First-principles data

- InB₄P₅ (space group #8), neutral P self-interstitial (Pᵢ), pure-element reservoirs, 30-atom supercell: SG4 (remark: doubtful: it includes the strain energy of another functional's geometry) formation energy 2.81 eV
- Ag₁₅InSn₄ (space group #123), neutral O interstitial (Oᵢ), pure-element reservoirs, 40-atom supercell: MACE-MPA-0 (machine-learned potential) formation energy -0.53 eV
- SnSi5CGe5 (space group Pmm2), neutral Sn vacancy, 48-atom cell, from the pure elements: PBEsol formation energy -0.07 eV
- Mg₂OS (space group #59), neutral S self-interstitial (Sᵢ), pure-element reservoirs, 32-atom supercell: PET-OMat-S+D3(BJ) (machine-learned potential) formation energy 2.34 eV
- Ir₂CuZn (space group #99), neutral Zn-on-Ir antisite defect (Zn_{Ir}) (next to 4 Cu and 8 Ir), pure-element reservoirs, 32-atom supercell: r2SCAN formation energy -0.45 eV
- Cd₄SSe₂Te (space group #160), neutral S-on-Se antisite defect (S_{Se}) (site 1 of 2), pure-element reservoirs, 32-atom supercell: r2SCAN formation energy -0.02 eV
- Zr₂TaRh (space group #123), neutral Rh-on-Zr antisite defect (Rh_{Zr}), pure-element reservoirs, 32-atom supercell: r2SCAN formation energy 0.01 eV
- Hf₃Zr₂C₅ (space group #139), neutral H interstitial (Hᵢ), pure-element reservoirs, 50-atom supercell: PET-MAD-S 1.6 (machine-learned potential) formation energy 0.61 eV
- NbW₃S₅Te₃ (space group #156), neutral W-on-Te antisite defect (W_{Te}) (site 1 of 3), pure-element reservoirs, 36-atom supercell: optB86b-vdW (remark: doubtful: it includes the strain energy of another functional's geometry) formation energy 3.89 eV
- Y₆ScAlN₈ (space group #10), neutral Sc self-interstitial (Scᵢ), pure-element reservoirs, 32-atom supercell: vdW-DF2 (remark: doubtful: it includes the strain energy of another functional's geometry) formation energy 2.44 eV
- Sc₂Zn₂Sn (space group #127), neutral vacancy on the Sc sublattice (V_{Sc}), pure-element reservoirs, 30-atom supercell: r2SCAN formation energy 3.06 eV
- WSSe (space group #6), neutral vacancy on the W sublattice (V_{W}) (next to 2 S and 4 Se), pure-element reservoirs, 24-atom supercell: rev-vdW-DF2 formation energy 4.75 eV
- Hg₅O₄Br₂ (space group #72), neutral vacancy on the O sublattice (V_{O}), pure-element reservoirs, 44-atom supercell: PBEsol formation energy 1.08 eV
- Au₁₄ZnIn (space group #123), neutral H interstitial (Hᵢ), pure-element reservoirs, 32-atom supercell: HSE06 (remark: doubtful: it includes the strain energy of another functional's geometry) formation energy 0.91 eV
- In₇P₄As₃ (space group #8), neutral vacancy on the In sublattice (V_{In}) (site 1 of 7), pure-element reservoirs, 42-atom supercell: r2SCAN (remark: doubtful) formation energy 4.45 eV
- Au₂Cu₄Sn₅Bi (space group #156), neutral vacancy on the Cu sublattice (V_{Cu}) (next to 3 Bi, 2 Cu and 3 Sn), pure-element reservoirs, 36-atom supercell: SOGGA (remark: doubtful: it includes the strain energy of another functional's geometry) formation energy 0.34 eV